Q: What does LDA give for hafnium oxide (No. 29) (under biaxial strain of +2.4% in the (010) plane) (remark: doubtful)?
A: The conduction-band effective mass is 1.33 mₑ.

Task: estimate the PBE+D3(BJ) result for CuP<sub>2</sub>SbSe<sub>6</sub> (No. 163) (+1.6% equibiaxial strain in (11-20), other strain components zero).
Answer: conduction-band effective mass 0.19 mₑ

Task: estimate the PBEsol result for ScGaO<sub>3</sub> (No. 12) ([001], [010] shear strain component = +1.12%).
Answer: conduction-band effective mass 0.43 mₑ

Task: estimate the LDA result for Cd<sub>3</sub>S<sub>2</sub>Se (No. 8) (-2.25% equibiaxial strain in (100), other strain components zero).
Answer: conduction-band effective mass 0.09 mₑ

Q: What does r²SCAN+D3(BJ) give for γ-gallium selenide (No. 160)?
A: The conduction-band effective mass is 0.14 mₑ.
In experiments on GaSe (phase not stated), the electron mass is 0.17 m_e (in the basal plane, direct-gap conduction band minimum).

Q: What does r²SCAN give for MgO (Fm-3m)?
A: The conduction-band effective mass is 0.37 mₑ.

Q: What does PBE give for Sr<sub>2</sub>PbMoO<sub>6</sub> (No. 225) (remark: doubtful: the gap is so narrow that the bands may be inverted)?
A: The conduction-band effective mass is 1.46 mₑ.

Q: What does r²SCAN+D3(BJ) give for YLuSe₂F₂ (R-3m, no. 166) ((0001)-plane biaxial strain: +1.6%, cell clamped out of plane)?
A: The conduction-band effective mass is 0.53 mₑ.

Task: estimate the rev-vdW-DF2 result for WMoS3Se (P3m1).
Answer: conduction-band effective mass 0.74 mₑ

Task: estimate the PBEsol result for ordered RbCaCl<sub>2.5</sub>Br<sub>0.5</sub> (No. 65) (keeping the Cs<sub>2</sub>Ca<sub>2</sub>Cl<sub>5</sub>Br lattice).
Answer: conduction-band effective mass 0.41 mₑ

Task: estimate the r²SCAN result for Sn4Ge2HfSiO16 (Fmmm) (+1.2% shear strain between [001] and [010]).
Answer: conduction-band effective mass 0.27 mₑ

Q: What does r²SCAN give for La<sub>2</sub>ScTaO<sub>7</sub> (No. 65)?
A: The conduction-band effective mass is 1.79 mₑ.

Q: What does PBEsol give for CdZnSSe (P3m1)?
A: The conduction-band effective mass is 0.10 mₑ.

Task: estimate the optB88-vdW result for B<sub>4</sub>AlSb<sub>5</sub> (No. 44) (remark: doubtful: the gap is so narrow that the bands may be inverted).
Answer: conduction-band effective mass 0.31 mₑ

Task: estimate the PBE result for cristobalite-like boron phosphate ([110] axis strained by -1.5%, remaining dimensions unchanged).
Answer: conduction-band effective mass 0.58 mₑ

Q: What does PBEsol give for Zr<sub>3</sub>Si<sub>3</sub>N<sub>8</sub> (No. 146) (under biaxial strain of -4.5% in the (0001) plane)?
A: The conduction-band effective mass is 1.52 mₑ.